DFT results

crystal	space group	system	theory	remark	result
LiGaBr4	Cmcm	-	r2SCAN, of the electrons alone	-	refractive index 1.803; birefringence 0.033
TbFe2B2	I4/mmm	-	GGA-PBEsol	4f moments left out	magnetic moment 0.00 μB/atom
Sr14C38P7	P-3	-	r2SCAN+rVV10	-	magnetic moment 0.00 μB/atom
Ba2SrTeO6	C2/m	temperature: 300	Boltzmann equation in r2SCAN	-	mean lattice thermal conductivity at 300 K by the Boltzmann equation in r2SCAN 1.01 W/(m K); lattice thermal conductivity in its worst direction at 300 K by the Boltzmann equation in r2SCAN 0.96 W/(m K); ratio of the best direction's lattice thermal conductivity to the worst's at 300 K by the Boltzmann equation in r2SCAN 1.07; mean width of the phonons, as a share of their frequency, in r2SCAN at 300 K 6.9 %; share of the lattice thermal conductivity that is tunnelling between modes in r2SCAN at 300 K 30 %
TaS2	P63/mmc	-	LDA	-	magnetic moment 0.00 μB/atom
LaCuO3	Pm-3m	-	r2SCAN+rVV10	-	largest atomic moment 0.67 μB; magnetisation 0.00 T; lead of parallel spins over the best other order -52 meV per magnetic atom
scandium molybdenum gallium boride (ScMo2GaB4)	P-6m2, #187	-	r²SCAN	-	volume 10.9 Å³/atom
Na2Nb2TeS3	R3m, #160	temperature: 300	r²SCAN	-	share of the heat-carrying phonons' scattering that is by four-phonon collisions at 300 K by the Boltzmann equation in r2SCAN 7 %; free path beyond which half of the heat is carried at 300 K by the Boltzmann equation in r2SCAN 31.4 nm